Simulation summary

| crystal | space group | method | onset of direct absorption at 1 per μm [eV] | calculated onset above band gap [eV] | onset of direct absorption at 10 per μm [eV] | direct absorption at 589 nm [per μm] | efficiency of an ideal solar cell 0.5 μm thick by direct absorption [%] |
|---|---|---|---|---|---|---|---|
| LuOAt | P4/nmm | r2SCAN+rVV10 shifted to the HSE06 gap | 3.71 | 0.35 | 4.21 | 0.00 | 0.5 |